anosovite-type Ta3N5, mobile electrons; PBEsol on HSE06 bands (remark: Along at least one direction, the mobility isn't converged; The power factor isn't converged with the carriers' mesh of wavevectors); drift mobility at 300 K 190 cm²/Vs; weighted mobility (T = 300 K) 140 cm²/Vs; carrier diffusion coefficient at 300 K 4.9 cm²/s; momentum relaxation time at 300 K 51 fs; transport effective mass at 300 K 0.47 m_e; DOS effective mass including valley degeneracy at 300 K 0.81 m_e
zinc-blende CdS in F-43m, No. 216, mobile electrons; PBEsol on HSE06 bands; drift mobility at 300 K 470 cm²/Vs; weighted mobility (T = 300 K) 33 cm²/Vs; carrier diffusion coefficient at 300 K 12 cm²/s; momentum relaxation time at 300 K 48 fs; percentage of resistivity due to acoustic-phonon scattering, rounded to the nearest 5 percent 0.00; transport effective mass at 300 K 0.18 m_e